Computed values

With r2SCAN+rVV10, we obtain for monoclinic Y4SrSe5 in C2/m, #12 a resistivity times mean free path along worst axis of 36.8 ×10⁻¹⁶ Ω m². With r²SCAN, we obtain for tetragonal Ru3V2 in I4/mmm, #139 a resistivity times mean free path along worst axis of 28.7 ×10⁻¹⁶ Ω m². With r2SCAN+rVV10, we obtain for tetragonal Bi4Ni in P4/nbm, #125 a resistivity times mean free path along worst axis of 17.1 ×10⁻¹⁶ Ω m². With r²SCAN, we obtain for hexagonal Be2Mn in P6_3/mmc, #194 a resistivity times mean free path along worst axis of 47.9 ×10⁻¹⁶ Ω m². With r²SCAN, we obtain for monoclinic AlGaLa in C2/m, #12 a resistivity times mean free path along worst axis of 36.1 ×10⁻¹⁶ Ω m². Calculations on orthorhombic Ru2LaSbN in Cmcm, #63 with r²SCAN yield a resistivity times mean free path along worst axis of 34.2 ×10⁻¹⁶ Ω m². Calculations on tetragonal ZnIrCaGe2 in I-4m2, #119 with r²SCAN yield a resistivity times mean free path along worst axis of 19.7 ×10⁻¹⁶ Ω m². Calculations on tetragonal Rh3Ti2 in I4/mmm, #139 with r²SCAN yield a resistivity times mean free path along worst axis of 12.9 ×10⁻¹⁶ Ω m². With r²SCAN, we obtain for Y2Pt3ZnSi4 in P-4m2 a resistivity times mean free path along worst axis of 39.6 ×10⁻¹⁶ Ω m². With r²SCAN, we obtain for rhombohedral Ni7Mn2Y3 in R-3m, #166 a resistivity times mean free path along worst axis of 28.1 ×10⁻¹⁶ Ω m². With r²SCAN, we obtain for hexagonal ZnCa2Ge3 in P6_3/mmc, #194 a resistivity times mean free path along worst axis of 175 ×10⁻¹⁶ Ω m². Calculations on orthorhombic HfScGe4 in Amm2, #38 with r²SCAN yield a resistivity times mean free path along worst axis of 38.1 ×10⁻¹⁶ Ω m². Calculations on trigonal ScY2P3 in P-3m1, #164 with r²SCAN yield a resistivity times mean free path along worst axis of 74.4 ×10⁻¹⁶ Ω m². With r²SCAN, we obtain for orthorhombic AlMgBa2Si2 in Ibam, #72 a resistivity times mean free path along worst axis of 45.9 ×10⁻¹⁶ Ω m² and a spin polarisation of current of 16 %. Calculations on rhombohedral Ga3Ag6Sr2 in R-3c, #167 with r²SCAN yield a resistivity times mean free path along worst axis of 35.0 ×10⁻¹⁶ Ω m². With r²SCAN, we obtain for Cu2Au8Ga in C2/m a resistivity times mean free path along worst axis of 11.6 ×10⁻¹⁶ Ω m². With r²SCAN, we obtain for orthorhombic In3Sc7N2 in Cmmm, #65 a resistivity times mean free path along worst axis of 39.7 ×10⁻¹⁶ Ω m². Calculations on monoclinic In3V2Nb4C3 in C2/c, #15 with r²SCAN yield a resistivity times mean free path along worst axis of 26.6 ×10⁻¹⁶ Ω m². Calculations on tetragonal Zn4Au3Ir in P4/mmm, #123 with r²SCAN yield a resistivity times mean free path along worst axis of 17.4 ×10⁻¹⁶ Ω m². With r²SCAN, we obtain for tetragonal InPd2Ca5 in I4/mcm, #140 a resistivity times mean free path along worst axis of 55.9 ×10⁻¹⁶ Ω m². Calculations on FeRhPt3 in Cmcm with r²SCAN yield a resistivity times mean free path along worst axis of 15.6 ×10⁻¹⁶ Ω m² and a spin polarisation of current of 27 %. With r²SCAN, we obtain for tetragonal Pd4YAs2 in P4_2/mnm, #136 a resistivity times mean free path along worst axis of 25.0 ×10⁻¹⁶ Ω m². Calculations on orthorhombic Au2Ca2Sr in Cmc2_1, #36 with r²SCAN yield a resistivity times mean free path along worst axis of 33.7 ×10⁻¹⁶ Ω m². With r²SCAN, we obtain for ThNi2Sn2 in P4/nmm a resistivity times mean free path along worst axis of 21.7 ×10⁻¹⁶ Ω m².